First-principles data

gamma-SeO$_{2}$ in Pmc2$_{1}$, #26 was studied in r²SCAN+rVV10, where its calculated electronic band gap equals 4.07 eV. Rb$_{2}$NaTlW$_{2}$O$_{8}$ in P$\bar{3}$m1, #164 was studied in HSE06 hybrid DFT, where its net magnetization equals 0.00 Bohr magnetons per atom. Within r2SCAN meta-GGA, Mn$_{2}$GeP in P$\bar{6}$m2, #187 is found to have a ΔH$_{f}$ of -0.36 eV atom⁻¹. Within r²SCAN+U, KMnO4 in Pnma is found to have a net magnetization of 0.00 Bohr magnetons per atom. ordered Mg$_{0.75}$Zn$_{0.25}$S in Cmmm, #65 was studied in r²SCANh, where its calculated direct gap E$_{g}$^dir equals 2.65 eV, its density equals 3.21 g/cm^3 and its energy relative to the most stable decomposition products equals 88 meV per atom. Within r²SCAN+U, KNiO2 in C2/c is found to have a ΔH$_{f}$ of -1.23 eV atom⁻¹. Within r²SCAN+U, Na$_{2}$Mn$_{5}$Ge$_{2}$O$_{10}$ in C2, #5 is found to have an E(lowest collinear) − E(noncollinear) of 3.0 meV per magnetic atom, a noncollinear stabilization energy with the crystal structure held fixed of 2.5 meV per magnetic atom, a noncoplanar stabilization energy relative to the most stable coplanar or collinear spin configuration of 0.0 meV per magnetic atom, an energy lowering from the trial's own spin structure to the most stable one found, whether collinear or non-collinear of 3.0 meV per magnetic atom, an angle between the nearest non-collinear spins of 137 deg and a net magnetic moment per magnetic atom with unconstrained spin directions of 0.56 μB. Within r²SCAN+U+rVV10 fit to orders, Monte Carlo, VF$_{4}$ in Cmme, #67 is found to have a Néel point from a spin-model fit to magnetic orders of 36 K. Within r²SCAN+U, RbCoCl$_{4}$ in I4$_{1}$/a, #88 (remark: the magnetic order is undecided) is found to have a maximum on-site magnetic moment of 2.88 μB, a J$_{s}$ of 0.00 T and an E(lowest non-FM order) − E(FM) of 0.0 meV per magnetic atom. Fe$_{2}$ZrBr$_{10}$ in C2/m, #12 was studied in r²SCAN+rVV10, where its ΔE for Br(s) release equals 0.52 eV per Br atom and its mass fraction released as Br in the first step equals 8.0 %. Ba$_{2}$Mn$_{2}$CuAlP$_{4}$ in Pccm, #49 was studied in r2SCAN meta-GGA, where its net magnetization equals 0.00 Bohr magnetons per atom. BaMgTiO$_{4}$ in I$\bar{4}$, #82 was studied in HSE06 hybrid DFT, where its calculated direct gap E$_{g}$^dir equals 6.08 eV.